InGaZnO4 (amorphous), Ga atom (neighbours O at 1.91, 1.93, 1.96 and 2.17 Å; H at 1.67 Å; nearest metal Ga at 3.10 Å; 1.67 Å from the defect) at an O vacancy holding one H (charge +1; as H on metal; the missing O was bonded to 1 In, 1 Ga and 1 Zn; nearest metals Ga at 2.0 Å, In at 2.3 Å, Zn at 2.5 Å, Ga at 2.8 Å and Ga at 3.2 Å) / HSE06 ΔSCF on r2SCAN geometries (remark: not checked against measurements; a learned potential made the glass; without the cell's charged background, about 0.2 eV higher per unit of positive charge) / Ga 2p BE shift vs. mean Ga BE of the defect-free film 0.53 eV